Computed values

crystal  space group  method  result  observed
KAcTe₂  R-3m, No. 166  r2SCAN+rVV10  volume per atom 40.7 Å3/atom  -
Gd₆Ag₂Au  P-62m, No. 189  r²SCAN  B0 54 GPa  -
CoNiAl₂  P4/mmm, No. 123  r²SCAN  mass per unit volume 6.09 g/cm3; ΔE vs. competing phases -7 meV per atom; cohesive energy per atom 4.75 eV per atom; DOS at the Fermi level 0.21 per eV per atom  -
spinel cobalt ferrite  Fd-3m, No. 227  r²SCAN  max. atomic moment 3.86 μB; saturation magnetization 1.08 T; absolute value of the spin polarization at EF 10 %; energetic preference for ferromagnetism over the lowest-lying alternative ordering -145 meV per magnetic atom  saturation magnetisation = 0.53 T (spinel, saturation)
caesium bismuth bromide perovskite  -  r2SCAN+rVV10  mass per unit volume 4.82 g/cm3; ΔE vs. competing phases -19 meV per atom; cohesive energy per atom 2.91 eV per atom  density = 4.65 g/cm³
LuHfN  P4/nmm, No. 129  r²SCAN  volume per atom 16.5 Å3/atom  -
Na₂CuNiF₆  P2₁/c, No. 14  r2SCAN+U  maximum altermagnetic spin splitting 0.14 eV; mean altermagnetic band splitting 0.031 eV; energy by which the lowest altermagnetic ordering is favored over its best non-AM competitor 0.0 meV per magnetic atom  -
K₃La₂Ir₂O₁₂  P-4, No. 81  r²SCAN  formation energy -1.71 eV per atom  -
InIBr  C2/c, No. 15  r2SCAN+rVV10  magnetization M 0.00 Bohr magnetons per atom  -
MgBe2Nb2S6  Pc  r²SCAN  magnetization M 0.00 Bohr magnetons per atom  -
RbPrO2  Cmcm  r²SCAN  ΔE vs. competing phases 178 meV per atom  -
GdPd6Tl  Fm-3m  r²SCAN  volume per atom 16.9 Å3/atom  -
KCr₂F₆  Fdd2, No. 43  r2SCAN+U  mass per unit volume 2.99 g/cm3; ΔE vs. competing phases 34 meV per atom  -
orthorhombic Bi2Se3  Pnma  GGA-PBE  mass per unit volume 7.12 g/cm3; ΔE vs. competing phases 25 meV per atom; cohesive energy per atom 2.95 eV per atom  Bi2Se3 (R-3m): density = 7.27 g/cm³ (solid at its melting point), cohesive energy = 2.62 eV per atom (heats of formation)
spinel CdAl2O4  Fd-3m  r2SCAN+rVV10  magnetization M 0.00 Bohr magnetons per atom  -
Fe2VO4F2  P42/mnm  r2SCAN+U  formation energy -2.17 eV per atom  -